{"compound": "gas-phase dissociative electron attachment e⁻ + GaMe3(PH3) → GaMe2(PH3)⁻ (as loosely held pieces) + CH3", "method": "B2GP-PLYP-D3(BJ)//ωB97X-D3(BJ)", "remark": "not checked against measurements", "reaction threshold energy from thermochemistry at 0 K [eV]": 2.46}
{"compound": "gas-phase dissociative ionization e⁻ + Mo(NtBu)F → Mo(NtBu)⁺ + F + 2 e⁻", "method": "CCSD(T)//ωB97X-D3(BJ)", "remark": "not checked against measurements; some of this molecule's thresholds have a large triples correction", "reaction threshold energy from thermochemistry at 0 K [eV]": 12.20}
{"compound": "gas-phase dissociative ionization e⁻ + Zn(dmp)2 → Zn(dmp)⁺ + dmp + 2 e⁻", "system": "dmp: 3-dimethylaminopropyl", "method": "B2GP-PLYP-D3(BJ)//ωB97X-D3(BJ)", "remark": "not checked against measurements", "reaction threshold energy from thermochemistry at 0 K [eV]": 8.91}
{"compound": "the gas-phase dissociative electron attachment e⁻ + PMe2(tBu) → PMe(tBu) + CH3⁻", "method": "CCSD(T)//ωB97X-D3(BJ)", "remark": "not checked against measurements", "reaction threshold energy from thermochemistry at 0 K [eV]": 3.06}
{"compound": "gas-phase dissociative ionization e⁻ + GaCl2(OiPr) → GaCl2⁺ + OiPr + 2 e⁻", "method": "CCSD(T)//ωB97X-D3(BJ)", "remark": "not checked against measurements", "reaction threshold energy from thermochemistry at 0 K [eV]": 12.06}
{"compound": "gas-phase dissociative ionization e⁻ + TiH(iPr)3 → TiH(iPr)2⁺ + iPr + 2 e⁻", "method": "ωB97M-V//ωB97X-D3(BJ)", "remark": "not checked against measurements", "reaction threshold energy from thermochemistry at 0 K [eV]": 7.95}
{"compound": "gas-phase ion-pair formation e⁻ + NMe3 → NMe2⁺ (rearranged) + CH3⁻ + e⁻", "system": "parent molecule: trimethylamine", "method": "r2SCAN-D4//ωB97X-D3(BJ)", "remark": "not checked against measurements", "reaction threshold energy from thermochemistry at 0 K [eV]": 9.01}
{"compound": "gas-phase dissociative ionization e⁻ + SiBr(OMe)3 → Si(OMe)3 + Br⁺ + 2 e⁻", "method": "CCSD(T)//ωB97X-D3(BJ)", "remark": "not checked against measurements", "reaction threshold energy from thermochemistry at 0 K [eV]": 16.10}